{"compound": "AgScF6", "space_group": "P-1", "method": "r2SCAN+rVV10", "E_form [eV/atom]": -2.6}